First-principles data

HSE06 on r2SCAN geometries gives an O atom (bonded to 2 In and 1 Zn; 3.27 Å from the defect) at interstitial H (charge +1; as a hydroxyl; nearest metals Ga at 2.5 Å, In at 2.6 Å, In at 2.7 Å, In at 2.9 Å and Ga at 2.9 Å) in amorphous InGaZnO4 (a-InGaZnO4) (remark: such values missed their lab check; a learned potential made the glass; includes a lasting rearrangement of the glass) a NQCC C_Q for ¹⁷O of 5.90 MHz. PBEsol on rescaled r2SCAN geometries predicts that H trapped at a vacancy in Ti (P63/mmc) (vacancies in equilibrium, under 1 bar of H2, if no compound forms) (remark: not checked against measurements) has a log₁₀ ceq (dissolved H atoms per host atom, T = 100 °C) of -21.4, a log₁₀ ceq (dissolved H atoms per host atom, T = 400 °C) of -13.1 and a log₁₀ ceq (dissolved H atoms per host atom, T = 800 °C) of -9.2. PBE0-D3(BJ)/SMD//B3LYP-D4 gives the aqueous cleavage of the Sn-O bond of Sn(OH)3-OGa(OH)2(H2O) (a cluster model of an oxide of In, Ga, Zn or Sn, such as IGZO or ITO) by oxalic acid (3 additional explicit water molecules, 1 M etchant, pathway in which the metal first binds the incoming group) (remark: this method missed its lab check; the change with temperature is unreliable; the metal has fewer neighbors than in many solids, so may react far more easily than its film; the metal may hold too few waters; ωB97M-V's barriers on metals are below measured ones; forms with a further bridge, which can be much lower, were left out) a log10(k_Eyring/s⁻¹) per bond at 80 °C with 1 mol/L etchant of 5.8. a collision-limit estimate on CCSD(T)//PBE0-D3(BJ) predicts that the gas-phase reaction VCl3(OSiMe3) → VCl3 + OSiMe3 (remark: not checked against measurements; the program warned about an electronic state) has a log10 of an upper bound on the high-pressure rate constant in s⁻¹ at 200 °C of -27.4, a log10 of an upper bound on the high-pressure rate constant in s⁻¹ at 300 °C of -19.2 and a log10 of an upper bound on the high-pressure rate constant in s⁻¹ at 400 °C of -13.5. DD-PBE0 on HSE06 geometries predicts that a vacancy (VSi) in diamond cubic Si (charge -1, spin 1/2, about C2v symmetry, nucleus: Si with 4 Si at 2.36 to 2.37 Å, 6.12 Å from the atom with the most spin, mean of 2 alike) (remark: not the lowest state that a search found; the ground state is unsure) has a Voronoi spin population of the atom of 0.014 electrons. r2SCAN predicts that cubic rocksalt (B1) GaN with zinc and tantalum substituting 33.3% and 16.7% of the cations, respectively (σ = 0, single SQS configuration, Ga24Zn16Ta8N48) (remark: the same calculation in r2SCAN+rVV10 missed its lab check) has an energy referenced to the wurtzite polymorph of 514.8 meV per formula unit. CCSD(T)//PBE0-D3(BJ) predicts that the gas-phase reaction Si(CH3)3(OC(CF3)(CHC(CF3)(O))) → Si(CH3)(OC(CF3)(CHC(CF3)(O))) + C2H6 (remark: not checked against measurements; a ground state's spin is unsure) has a ΔHr(T = 298 K) of 181.6 kJ/mol. r2SCAN predicts that a Ga atom (bonded to 4 O; 4.00 Å from the defect) at an O vacancy (charge +2; the missing O was bonded to 4 In; nearest metals In at 2.4 Å, In at 2.5 Å, In at 2.6 Å, In at 3.1 Å and In at 3.2 Å) in amorphous In-Ga-O with In:Ga = 3:1 (remark: not checked against measurements; a learned potential made the glass; includes a lasting rearrangement of the glass; without the cell's charged background, about 0.2 eV higher per unit of positive charge; with the core hole its sign may differ) has a Ga 1s BE shift (initial state only) vs. mean Ga BE of the defect-free film of -0.03 eV and an initial-state contribution to the Ga 1s binding energy shift, referenced to the same atom with no defect present of 0.06 eV. unimolecular rate theory on ωB97M-V//PBE0-D3(BJ) gives gaseous WF6 (N2 bath gas at 100 Pa, reactant at 10 Pa) (remark: this method missed its lab check on main-group rates) a lg(k_upper / s⁻¹) at 100 °C, one-step unimolecular decomposition, sum over channels of -47.6, a lg(k_upper / s⁻¹) at 200 °C, one-step unimolecular decomposition, sum over channels of -33.5, a lg(k_upper / s⁻¹) at 300 °C, one-step unimolecular decomposition, sum over channels of -24.4 and a lg(k_upper / s⁻¹) at 400 °C, one-step unimolecular decomposition, sum over channels of -18.0. r2SCAN predicts that the nitrogen–vacancy complex (NAs–VAs) in zincblende GaAs (F-43m) (charge -1, C1 symmetry, local vibrational mode: the highest of 3) has a harmonic ¹⁴N → ¹⁵N isotope shift for the defect N atom of -15.0 1/cm. ωB97M-V//ωB97X-D3(BJ) gives the gas-phase dissociative ionization e⁻ + BBr3(thf) → BBr2(thf) + Br⁺ + 2 e⁻ (thf: tetrahydrofuran) (remark: not checked against measurements) a thermochemical threshold at 0 K of 15.91 eV. r2SCAN+rVV10 predicts that OH adsorbed on bare Al(111) (coverage 0.91 per nm², intact) (remark: some Bader basins are ill defined) has a sum of the net atomic Bader charges over the adsorbate of -1.04 e.